Simulation summary

Calculations on an O atom (bonded to 1 Ga and 3 Zn; 3.05 Å from the defect) at an O vacancy (charge 0; the missing O was bonded to 1 In, 1 Ga and 2 Zn; nearest metals Zn at 1.6 Å, Zn at 1.7 Å, In at 2.2 Å, Ga at 2.4 Å and Zn at 2.8 Å) in amorphous In-Ga-Zn oxide (In:Ga:Zn = 1:3:6) with LAK on r2SCAN geometries (remark: such values missed their lab check; a learned potential made the glass) yield a ¹⁷O quadrupolar coupling constant C_Q of 3.46 MHz.

Calculations on an O atom (bonded to 2 In and 1 Ga at 1.99 to 2.08 Å) in amorphous In-Ga-Zn oxide (In:Ga:Zn = 10:1:1) (defect-free, quenched sample 7) with DFT-r2SCAN (remark: such values missed their lab check; a learned potential made the glass) yield a ¹⁷O quadrupolar coupling constant C_Q of 2.92 MHz and an asymmetry parameter η of the electric field gradient tensor of 0.76.

With LAK on r2SCAN geometries, we obtain for an O atom (bonded to 1 In and 2 Zn; to 2 In and 2 Zn without the defect; 2.78 Å from the defect) at interstitial H (charge -1; as a hydroxyl; nearest metals Zn at 2.5 Å, Zn at 2.5 Å, In at 2.6 Å, In at 2.9 Å and In at 3.1 Å) in amorphous In-Zn oxide (In:Zn = 1:1) (remark: such values missed their lab check; a learned potential made the glass; it may ionize in a larger cell; metals trap two of the electrons, and in HSE06 such forms are almost never as stable as charge +1; includes a lasting rearrangement of the glass) a ¹⁷O quadrupolar coupling constant C_Q of 3.40 MHz.

Calculations on an O atom (bonded to 4 Zn; 2.49 Å from the defect) at an O vacancy holding one H (charge +1; as H on metal; the missing O was bonded to 1 Ga and 2 Zn; nearest metals Zn at 1.7 Å, Zn at 1.8 Å, Ga at 2.9 Å, Zn at 3.0 Å and Zn at 3.5 Å) in amorphous Ga-Zn oxide (Ga:Zn = 1:5) with HSE06 on r2SCAN geometries (remark: such values missed their lab check; a learned potential made the glass) yield a ¹⁷O quadrupolar coupling constant C_Q of 4.08 MHz.

Calculations on an O atom (bonded to 2 In and 2 Zn at 2.07 to 2.32 Å) in amorphous oxide of In and Zn in the atomic ratio 2:1 (defect-free, quenched sample 4) with DFT-r2SCAN (remark: such values missed their lab check; a learned potential made the glass) yield a ¹⁷O quadrupolar coupling constant C_Q of -2.21 MHz and an asymmetry parameter η of the electric field gradient tensor of 0.64.

With LAK on r2SCAN geometries, we obtain for an O atom (bonded to 3 Zn; to 4 Zn without the defect; 2.51 Å from the defect) at interstitial H (charge +1; as a hydroxyl; nearest metals Zn at 2.4 Å, Zn at 2.4 Å, Zn at 2.6 Å, Zn at 2.6 Å and In at 2.7 Å) in amorphous oxide of In and Zn in the atomic ratio 1:5 (remark: such values missed their lab check; a learned potential made the glass) a ¹⁷O quadrupolar coupling constant C_Q of 3.19 MHz.

With LAK on r2SCAN geometries, we obtain for an O atom (bonded to 2 In, 1 Ga and 1 Zn; to 2 In and 1 Ga without the defect; 2.90 Å from the defect) at an O vacancy (charge 0; the missing O was bonded to 2 In and 2 Zn; nearest metals In at 1.9 Å, In at 1.9 Å, Zn at 2.2 Å, Zn at 2.3 Å and Ga at 3.4 Å) in amorphous InGaZnO4 (cooled at 3 K/ps) (remark: such values missed their lab check; a learned potential made the glass; the sign means little, as η is near 1) a ¹⁷O quadrupolar coupling constant C_Q of -2.65 MHz.

Calculations on an O atom (bonded to 2 Ga and 1 Zn; 3.02 Å from the defect) at an O vacancy with one H 4.1 Å away (charge -1; as H on metal; the missing O was bonded to 2 Ga and 1 Zn; the metals nearest to the vacant site are Zn at 1.3 Å, Ga at 1.4 Å, Ga at 2.5 Å, Ga at 3.3 Å and Ga at 3.7 Å) in amorphous oxide of Ga and Zn in the atomic ratio 2:1 with HSE06 on r2SCAN geometries (remark: such values missed their lab check; a learned potential made the glass; metals trap two of the electrons; includes a lasting rearrangement of the glass) yield a ¹⁷O quadrupolar coupling constant C_Q of 5.81 MHz.

Calculations on an O atom (bonded to 2 In, 1 Ga and 1 Zn at 1.85 to 2.24 Å) in amorphous In-Ga-Zn oxide (In:Ga:Zn = 2:3:1) (defect-free, quenched sample 3) with HSE06 on r2SCAN geometries (remark: such values missed their lab check; a learned potential made the glass) yield a ¹⁷O quadrupolar coupling constant C_Q of -2.71 MHz.

Calculations on an O atom (bonded to 3 Ga; 3.93 Å from the defect) at an O vacancy holding one H (charge +1; as H on metal; the missing O was bonded to 3 Ga; nearest metals Ga at 1.9 Å, Ga at 2.0 Å, Ga at 2.1 Å, Ga at 3.0 Å and Ga at 3.5 Å) in amorphous oxide of Ga and Zn in the atomic ratio 5:1 with HSE06 on r2SCAN geometries (remark: such values missed their lab check; a learned potential made the glass) yield a ¹⁷O quadrupolar coupling constant C_Q of 5.22 MHz.

Calculations on an O atom (bonded to 3 In; to 4 In without the defect; 2.14 Å from the defect) at interstitial H (charge -1; as a hydroxyl; nearest metals In at 2.5 Å, In at 2.5 Å, In at 2.8 Å, In at 3.0 Å and In at 3.3 Å) in amorphous In-Ga oxide (In:Ga = 3:1) with HSE06 on r2SCAN geometries (remark: such values missed their lab check; a learned potential made the glass; it may ionize in a larger cell; metals trap two of the electrons, and in HSE06 such forms are almost never as stable as charge +1; includes a lasting rearrangement of the glass) yield a ¹⁷O quadrupolar coupling constant C_Q of 4.30 MHz.

Calculations on an O atom (bonded to 2 Ga and 2 Zn; 3.96 Å from the defect) at interstitial H (charge -1; as a hydroxyl; nearest metals Ga at 2.3 Å, Zn at 2.4 Å, Zn at 2.6 Å, Zn at 2.7 Å and Zn at 3.0 Å) in amorphous Ga-Zn oxide (Ga:Zn = 1:2) with DFT-r2SCAN (remark: such values missed their lab check; a learned potential made the glass; metals trap two of the electrons, and in HSE06 such forms are almost never as stable as charge +1; includes a lasting rearrangement of the glass) yield a ¹⁷O quadrupolar coupling constant C_Q of 3.08 MHz and an asymmetry parameter η of the electric field gradient tensor of 0.57.

Calculations on an O atom (bonded to 2 In and 2 Ga; 2.65 Å from the defect) at an O vacancy with one H 3.1 Å away (charge -1; as H on metal; the missing O was bonded to 3 Ga; the metals nearest to the vacant site are Ga at 1.6 Å, Ga at 2.3 Å, Ga at 2.6 Å, Ga at 3.0 Å and Zn at 3.2 Å) in amorphous multicomponent oxide with In, Ga and Zn cations in a mole ratio of 1:4:1 with LAK on r2SCAN geometries (remark: such values missed their lab check; a learned potential made the glass; it may ionize in a larger cell; metals trap two of the electrons, and in HSE06 such forms are almost never as stable as charge +1; includes a lasting rearrangement of the glass) yield a ¹⁷O quadrupolar coupling constant C_Q of 2.33 MHz.

With LAK on r2SCAN geometries, we obtain for an O atom (bonded to 3 In and 1 Ga; 2.71 Å from the defect) at an O vacancy with one H 6.8 Å away (charge +1; as H on metal; the missing O was bonded to 2 In, 1 Ga and 1 Zn; the metals nearest to the vacant site are Zn at 1.9 Å, In at 1.9 Å, Ga at 2.3 Å, In at 2.5 Å and In at 3.4 Å) in amorphous multicomponent oxide with In, Ga and Zn cations in a mole ratio of 3:2:1 (remark: such values missed their lab check; a learned potential made the glass; includes a lasting rearrangement of the glass) a ¹⁷O quadrupolar coupling constant C_Q of -1.47 MHz.

With DFT-r2SCAN, we obtain for an O atom (bonded to 2 Ga and 2 Zn; 3.16 Å from the defect) at an O vacancy holding one H (charge +1; as H on metal; the missing O was bonded to 1 Ga and 3 Zn; nearest metals Zn at 1.9 Å, Zn at 1.9 Å, Ga at 2.4 Å, Zn at 3.0 Å and Ga at 3.4 Å) in amorphous multicomponent oxide with In, Ga and Zn cations in a mole ratio of 1:3:2 (remark: such values missed their lab check; a learned potential made the glass) a ¹⁷O quadrupolar coupling constant C_Q of -2.62 MHz and an asymmetry parameter η of the electric field gradient tensor of 0.45.

With HSE06 on r2SCAN geometries, we obtain for an O atom (bonded to 2 In and 1 Ga; 2.10 Å from the defect) at interstitial H (charge -1; as a hydroxyl; nearest metals Ga at 2.5 Å, Ga at 2.5 Å, Ga at 2.8 Å, In at 2.8 Å and In at 3.0 Å) in amorphous multicomponent oxide with In, Ga and Zn cations in a mole ratio of 1:2:1 (remark: such values missed their lab check; a learned potential made the glass; it may ionize in a larger cell; metals trap two of the electrons, and in HSE06 such forms are almost never as stable as charge +1; includes a lasting rearrangement of the glass; the sign means little, as η is near 1) a ¹⁷O quadrupolar coupling constant C_Q of 5.20 MHz.

With HSE06 on r2SCAN geometries, we obtain for an O atom (bonded to 1 In and 2 Ga; 3.60 Å from the defect) at an O vacancy holding one H (charge -1; as H on metal; the missing O was bonded to 1 In and 2 Ga; nearest metals Ga at 1.5 Å, In at 1.6 Å, Ga at 2.3 Å, Ga at 3.3 Å and In at 3.4 Å) in amorphous In-Ga oxide (In:Ga = 1:2) (remark: such values missed their lab check; a learned potential made the glass; metals trap two of the electrons, and in HSE06 such forms are almost never as stable as charge +1) a ¹⁷O quadrupolar coupling constant C_Q of 5.58 MHz.

With HSE06 on r2SCAN geometries, we obtain for an O atom (bonded to 3 In at 2.05 to 2.12 Å) in amorphous oxide of In and Ga in the atomic ratio 1:1 (defect-free, quenched sample 5) (remark: such values missed their lab check; a learned potential made the glass) a ¹⁷O quadrupolar coupling constant C_Q of 4.82 MHz.

Calculations on an O atom (bonded to 1 In, 1 Ga and 1 Zn; 3.64 Å from the defect) at an O vacancy holding one H (charge +1; as H on metal; the missing O was bonded to 3 In and 1 Zn; nearest metals In at 2.0 Å, Zn at 2.0 Å, In at 2.3 Å, In at 2.4 Å and Ga at 3.2 Å) in amorphous multicomponent oxide with In, Ga and Zn cations in a mole ratio of 2:1:1 with HSE06 on r2SCAN geometries (remark: such values missed their lab check; a learned potential made the glass) yield a ¹⁷O quadrupolar coupling constant C_Q of 5.24 MHz.

With HSE06 on r2SCAN geometries, we obtain for an O atom (bonded to 3 Ga; 3.67 Å from the defect) at an O vacancy holding one H (charge -1; as H on metal; the missing O was bonded to 3 Ga; nearest metals Ga at 1.5 Å, Ga at 1.8 Å, Ga at 2.2 Å, Ga at 3.3 Å and Ga at 3.4 Å) in amorphous-phase Ga₂O₃ (remark: such values missed their lab check; a learned potential made the glass; metals trap two of the electrons) a ¹⁷O quadrupolar coupling constant C_Q of -5.76 MHz.

Calculations on an O atom (neighbours Zn at 2.00 Å (which has 3 O), In at 2.11 Å (6 O), In at 2.20 Å (6 O), Zn at 2.38 Å (4 O); 2.7 Å from the defect) at an O vacancy holding two H (charge 0; as two H on metals; the missing O was bonded to 2 In and 2 Zn; nearest metals In at 2.1 Å, Zn at 2.2 Å, Zn at 2.4 Å, In at 2.8 Å and Zn at 3.0 Å) in amorphous oxide of In and Zn in the atomic ratio 1:2 with HSE06 on r2SCAN geometries (remark: such values missed their lab check; a learned potential made the glass; includes a lasting rearrangement of the glass) yield a ¹⁷O quadrupolar coupling constant C_Q of -2.49 MHz and an asymmetry parameter η of the electric field gradient tensor of 0.76.

Calculations on an O atom (bonded to 3 In and 1 Ga; 3.62 Å from the defect) at an O vacancy (charge +2; the missing O was bonded to 2 In and 1 Ga; nearest metals Ga at 2.0 Å, In at 2.2 Å, In at 2.5 Å, Ga at 3.3 Å and Zn at 3.6 Å) in amorphous multicomponent oxide with In, Ga and Zn cations in a mole ratio of 2:1:2 with HSE06 on r2SCAN geometries (remark: such values missed their lab check; a learned potential made the glass; includes a lasting rearrangement of the glass) yield a ¹⁷O quadrupolar coupling constant C_Q of 2.55 MHz.

Calculations on an O atom (bonded to 1 In and 2 Ga; 3.66 Å from the defect) at interstitial H (charge +1; as a hydroxyl; nearest metals Ga at 2.3 Å, Ga at 2.5 Å, Ga at 2.7 Å, In at 2.9 Å and In at 3.1 Å) in amorphous oxide of In and Ga in the atomic ratio 1:5 with DFT-r2SCAN (remark: such values missed their lab check; a learned potential made the glass) yield a ¹⁷O quadrupolar coupling constant C_Q of 5.11 MHz and an asymmetry parameter η of the electric field gradient tensor of 0.75.

With HSE06 on r2SCAN geometries, we obtain for an O atom (bonded to 2 In and 2 Zn; to 1 In and 2 Zn without the defect; 3.99 Å from the defect) at an O vacancy holding two H (charge 0; as two H on metals; the missing O was bonded to 1 In and 3 Zn; nearest metals In at 2.0 Å, Zn at 2.1 Å, Zn at 2.1 Å, Zn at 2.3 Å and In at 3.3 Å) in amorphous oxide of In and Zn in the atomic ratio 1:3 (remark: such values missed their lab check; a learned potential made the glass) a ¹⁷O quadrupolar coupling constant C_Q of -1.62 MHz.

With LAK on r2SCAN geometries, we obtain for an O atom (neighbours In at 2.05 Å (which has 5 O), In at 2.09 Å (6 O), In at 2.13 Å (6 O); 2.41 Å from the defect) at interstitial H (charge -1; as H on metal; nearest metals Zn at 1.7 Å, In at 1.9 Å, In at 2.2 Å, In at 2.8 Å and In at 3.2 Å) in amorphous In-Ga-Zn oxide (In:Ga:Zn = 3:1:2) (remark: such values missed their lab check; a learned potential made the glass; usually not the lowest form at this charge) a ¹⁷O quadrupolar coupling constant C_Q of 2.67 MHz and an asymmetry parameter η of the electric field gradient tensor of 0.48.

With HSE06 on r2SCAN geometries, we obtain for an O atom (bonded to 2 In and 1 Zn; 2.79 Å from the defect) at an O vacancy holding two H (charge 0; as two H on metals; the missing O was bonded to 3 In and 1 Zn; nearest metals In at 2.1 Å, In at 2.1 Å, Zn at 2.3 Å, In at 2.5 Å and Zn at 2.9 Å) in amorphous multicomponent oxide with In, Ga and Zn cations in a mole ratio of 3:1:1 (remark: such values missed their lab check; a learned potential made the glass) a ¹⁷O quadrupolar coupling constant C_Q of 4.82 MHz.

Calculations on an O atom (bonded to 4 In at 2.15 to 2.32 Å) in amorphous oxide of In and Ga in the atomic ratio 2:1 (defect-free, quenched sample 4) with DFT-r2SCAN (remark: such values missed their lab check; a learned potential made the glass) yield a ¹⁷O quadrupolar coupling constant C_Q of -1.70 MHz and an asymmetry parameter η of the electric field gradient tensor of 0.70.

With HSE06 on r2SCAN geometries, we obtain for an O atom (bonded to 3 In; 3.61 Å from the defect) at interstitial H (charge -1; as H on metal; nearest metals In at 1.7 Å, In at 3.1 Å, In at 3.1 Å, In at 3.2 Å and In at 3.5 Å) in amorphous-phase In₂O₃ (remark: such values missed their lab check; a learned potential made the glass; usually not the lowest form at this charge; includes a lasting rearrangement of the glass) a ¹⁷O quadrupolar coupling constant C_Q of 5.70 MHz.

With DFT-r2SCAN, we obtain for an O atom (bonded to 1 Ga and 3 Zn; 3.34 Å from the defect) (the higher in coupling of 2 such) at interstitial H (charge -1; as a hydroxyl; nearest metals Zn at 2.4 Å, Ga at 2.4 Å, Zn at 2.4 Å, Zn at 2.6 Å and Ga at 3.2 Å) in amorphous oxide of Ga and Zn in the atomic ratio 1:1 (remark: such values missed their lab check; a learned potential made the glass; metals trap two of the electrons; includes a lasting rearrangement of the glass; the sign means little, as η is near 1) a ¹⁷O quadrupolar coupling constant C_Q of -2.04 MHz and an asymmetry parameter η of the electric field gradient tensor of 0.99.

With LAK on r2SCAN geometries, we obtain for an O atom (bonded to 3 In; to 3 In and 1 Zn without the defect; 3.12 Å from the defect) at an O vacancy (charge +2; the missing O was bonded to 3 In; nearest metals In at 2.2 Å, In at 2.4 Å, In at 2.7 Å, Zn at 2.9 Å and In at 3.4 Å) in amorphous oxide of In and Zn in the atomic ratio 5:1 (remark: such values missed their lab check; a learned potential made the glass; the sign means little, as η is near 1) a ¹⁷O quadrupolar coupling constant C_Q of -3.83 MHz.

With DFT-r2SCAN, we obtain for an O atom (bonded to 4 In at 2.12 to 2.26 Å) in amorphous multicomponent oxide with In, Ga and Zn cations in a mole ratio of 5:1:3 (defect-free, quenched sample 5) (remark: such values missed their lab check; a learned potential made the glass) a ¹⁷O quadrupolar coupling constant C_Q of -1.57 MHz and an asymmetry parameter η of the electric field gradient tensor of 0.59.

With LAK on r2SCAN geometries, we obtain for an O atom (bonded to 2 In and 1 Ga; to 3 In and 1 Ga without the defect; 2.25 Å from the defect) at an O vacancy (charge +2; the missing O was bonded to 3 In and 1 Zn; nearest metals Zn at 2.1 Å, In at 2.2 Å, In at 2.4 Å, In at 2.6 Å and In at 3.5 Å) in amorphous multicomponent oxide with In, Ga and Zn cations in a mole ratio of 2:1:3 (remark: such values missed their lab check; a learned potential made the glass; includes a lasting rearrangement of the glass) a ¹⁷O quadrupolar coupling constant C_Q of 5.57 MHz.